Simulation summary

| Compound | Symmetry | System | Theory | Result |
|---|---|---|---|---|
| triclinic Cu₃Au₂Pt₂ | No. 2 | (001) facet, 12.3 Å thick layer | hybrid DFT (HSE06) | E_vac − EF 5.12 eV |
| ZrSn4S2Se8 | P3m1 | Te substituting for Se (site 5 of 8), 1 in 24 | rVV10 | substitutional energy 0.51 eV |